Calculated properties

We ran DFT-HSE06 on V_P near the interface of pseudomorphic In0.5Ga0.5P on GaAs(001) (0.7 Å into In0.5Ga0.5P from interface 1, local environment 3 Ga + 1 In) (remark: one site in one model; one charge is only metastable; this method missed its lab check) and found that its vertical charge transition level above the GaAs VBM (charge +3 → +2) is 0.35 eV, its Franck-Condon relaxation energy in charge state +2 after the vertical transition from +3 is 0.46 eV and its mass-weighted distortion ΔQ (+3/+2) is 7.7 amu^½ Å.